Computed values

Compound	Symmetry	Functional	Result
SrRuOsP2	I-4m2	r2SCAN meta-GGA	P quadrupolar asymmetry parameter η_Q 0.19
RuBaO4F	P-1, no. 2	r2SCAN meta-GGA	Ru quadrupolar asymmetry parameter η_Q 0.19
InAu6Ge2	C2/m, no. 12	r2SCAN meta-GGA	Ge quadrupolar asymmetry parameter η_Q 0.03
SnGe2Te3	Immm, no. 71	r²SCAN+rVV10	Sn quadrupolar asymmetry parameter η_Q 0.07; zz component of the Ge electric-field-gradient tensor in its principal axis system 1.17 ×10²¹ V/m²; absolute value of eQV_zz/h at the germanium nucleus 5.53 MHz; highest pure quadrupole resonance frequency of germanium 0.921 MHz
MnIr6In5	Cmmm	r2SCAN meta-GGA	Mn quadrupolar asymmetry parameter η_Q 0.89
Tl2PbHgI6	P1	r²SCAN+rVV10	Pb quadrupolar asymmetry parameter η_Q 0.12; zz component of the Hg electric-field-gradient tensor in its principal axis system 15.2 ×10²¹ V/m²; Hg quadrupolar asymmetry parameter η_Q 0.77; absolute value of eQV_zz/h at the mercury nucleus 142 MHz; highest pure quadrupole resonance frequency of mercury 77.8 MHz
Zr2Ir3Ga9	Cmcm	r2SCAN meta-GGA	Zr quadrupolar asymmetry parameter η_Q 0.08
Ir3Rh3W2	P-6m2, no. 187	r2SCAN meta-GGA	Rh quadrupolar asymmetry parameter η_Q 0.18; zz component of the Ir electric-field-gradient tensor in its principal axis system -3.53 ×10²¹ V/m²; Ir quadrupolar asymmetry parameter η_Q 0.94; absolute value of eQV_zz/h at the iridium nucleus 69.6 MHz; highest pure quadrupole resonance frequency of iridium 39.6 MHz
PtNi2Ge	Cmcm, no. 63	r2SCAN meta-GGA	Ge quadrupolar asymmetry parameter η_Q 0.39
Ba2Pt4GaSb3	P-4m2	r2SCAN meta-GGA	Ba quadrupolar asymmetry parameter η_Q 0.26
BiInAu2	Pm, no. 6	r2SCAN meta-GGA	Bi quadrupolar asymmetry parameter η_Q 0.63
MoYBa2O6	P2_1/c, no. 14	r²SCAN+U	Y quadrupolar asymmetry parameter η_Q 0.44